DFT results

We ran r²SCAN on an O atom (bonded to 2 In, 1 Ga and 1 Zn; 2.84 Å from the defect) at an O vacancy holding one H (charge +1; as H on metal; the missing O was bonded to 2 In, 1 Ga and 1 Zn; nearest metals Ga at 2.1 Å, In at 2.2 Å, Zn at 2.3 Å, In at 2.9 Å and Ga at 3.5 Å) in amorphous In-Ga-Zn oxide (In:Ga:Zn = 2:3:1) (remark: not checked against measurements; a learned potential made the glass; without the cell's charged background, about 0.2 eV higher per unit of positive charge; with the core hole its sign may differ) and found that its initial-state O 1s binding energy relative to the average for oxygen in the defect-free film is 0.40 eV and its initial-state oxygen 1s core-electron binding energy minus that of the same atom without the defect is 0.21 eV.
We ran r2SCAN on r2SCAN+rVV10 geometries on a surface O atom (bonded to 2 Hf, and to Hf of the adsorbate; 1.5 Å below the adsorbate-free surface's top heavy atom) beside the adsorbed product of the step O-H* + O-Hf(C5H5)(NMe2)2* → (O)2Hf(C5H5)(NMe2)* + HNMe2 (earlier: HfCp(NMe2)3 binds at O-H and loses NMe2 as HNMe2) on a-HfO<sub>2</sub> with OH coverage of 6.7 nm⁻² (adsorption density 0.84 nm⁻²) (remark: one small patch, and a learned potential made the glass; the product may have lower forms) and found that its Bader charge on O in the ground state is -1.31 e and its O Bader charge (core-hole state, incl. hole charge) is -0.79 e.
We ran HSE06 + one-dimensional multiphonon theory on Tc on Ge's site in diamond-cubic Ge (Fd-3m) (net spin 1 μB at charge 0 and 0 μB at charge -1) (remark: other routes probably dominate; such values missed their lab check badly, and real capture can be far faster) and found that its direct multiphonon hole capture cross-section at room temperature, charge state -1 is 4.3e-20 cm², its direct multiphonon hole capture cross-section at 150 K, charge state -1 is 8.1e-20 cm², its direct multiphonon hole capture cross-section at 450 K, charge state -1 is 2.9e-20 cm², its hole capture coefficient C<sub>p</sub> at room temperature by direct multiphonon capture, initial charge state -1 is 8.2e-13 cm³/s and its activation energy of the hole capture cross section near 300 K for charge state -1 is -0.03 eV.
We ran transition-state theory on r2SCAN+rVV10 on the reaction Si-N + HBr → Si-Br + H-N of one molecule with one Si-N bond in amorphous SiOCN with 11% H (modelled as Si40O40N18C10H14) (at one 1.69 Å bond picked for a low transition state, with the attacked Si bonded to 2 O and 2 N, and the leaving N to 1 H and 2 Si at angles of 117° and 135° to the bond) (remark: not checked against measurements; the glass is a bond-switching model; the highest of 2 saddles; the attacked bond doesn't fully break; no tunnelling or back reaction) and found that its log10 prefactor (s⁻¹, incl. ZPE term, 900 °C) is 11.2.